Simulation summary

Task: estimate the transition-state theory on rev-vdW-DF2//r2SCAN+rVV10 result for the reaction C5H7N2* + H2 → IMe + H* at a full inhibitor layer of 1,3-dimethylimidazol-2-ylidene (bound by IMe → C5H7N2* + ½ H2; 3.8 per nm²) on bare Ru(0001) (1.57 nm² cell, gas at 10 Pa) (remark: r2SCAN+rVV10 missed its lab check on layers' densities and losses; a barrierless path may exist; the loss may only thin the layer; the saddle may be that of another motion).
Answer: log10(net TOF / s⁻¹) at 150 °C, without competing reactions -7.0, log10(net TOF / s⁻¹) at 250 °C, without competing reactions -3.9, log10(net TOF / s⁻¹) at 350 °C, without competing reactions -2.0 and log10(net TOF / s⁻¹) at 450 °C, without competing reactions -0.9

Q: What does transition-state theory on HSE06-D3(BJ)//r2SCAN+rVV10 give for the reaction Mo(CO)6 → Mo(CO)5* + CO on SiO2(101) in the α-cristobalite phase functionalized with Si-H groups at 4.9 nm⁻² (surface cell area 1.63 nm², p = 10 Pa) (remark: r2SCAN+rVV10 missed its lab check on sticking probabilities; a lower path may exist; the saddle may be that of another motion)?
A: The Arrhenius activation energy E_a with the adsorbed state as initial state, T = 250 °C is 1.52 eV, the lg(k/s⁻¹) for the reaction starting from the adsorbed state, 250 °C is -1.3, the log10 of the reverse rate constant in s⁻¹ at 250 °C is 8.2 and the log10 of the reactive sticking probability at 250 °C is -14.0.

Task: estimate the transition-state theory on r2SCAN+rVV10 result for the reaction [C4H9S]* + WF6 → F* + [C4H9S]WF5* at a full inhibitor layer of butanethiol (bound by BuSH → C4H9S* + ½ H2; 6.1 per nm²) on W (110), bare (surface cell area 1.48 nm², p = 10 Pa) (remark: not checked against measurements; a higher saddle may lie on the way; an inhibitor lifts off the surface, over an unknown barrier; from a constrained structure, not a true saddle; includes a rearrangement of the surface; the adsorbed precursor is ionized, so this holds only at about one per cell; the top may be a constrained point on the way into the layer; with estimated vibrations).
Answer: Arrhenius activation energy E_a with the adsorbed state as initial state, T = 400 °C 1.61 eV, log10 A (s⁻¹), reaction from the adsorbed state, 400 °C 11.0, lg(k/s⁻¹) for the reaction starting from the adsorbed state, 400 °C -1.0 and log10 of the forward rate per site in s⁻¹ at 400 °C, ignoring the reverse reaction -6.7

Q: What does rev-vdW-DF2//r2SCAN+rVV10 give for the reaction [C6H6N]* + Ru(chd)(CO)3 → [C6H6N]Ru(chd)(CO)2* + CO (Ru(chd)(CO)3 = tricarbonyl(1,3-cyclohexadiene)ruthenium) at a full inhibitor layer of aniline (bound by aniline → C6H6N* + ½ H2; 4.5 per nm²) on clean (100)-oriented TiN surface (simulation cell cross-section 1.78 nm²) (remark: not checked against measurements; from a constrained structure, not a true saddle)?
A: The ΔE_TS (vs. separated reactants) is 4.66 eV and the transition-state energy relative to the adsorbed state is 5.08 eV.

Q: What does transition-state theory on HSE06-D3(BJ)//r2SCAN+rVV10 give for the reaction O-H* + SiMe2(nOct)(NMe2) → O-SiMe2(nOct)* + HNMe2 (SiMe2(nOct)(NMe2) = (dimethylamino)dimethyl(octyl)silane) on amorphous HfO2 with 6.7 OH/nm² (surface cell area 2.39 nm², p = 10 Pa) (remark: r2SCAN+rVV10 missed its lab check on sticking probabilities; a lower path may exist; one patch of a glass that a learned potential made)?
A: The log10 of the reverse rate constant in s⁻¹ at 250 °C is -6.3 and the log10 of the reactive sticking probability at 250 °C is -7.9.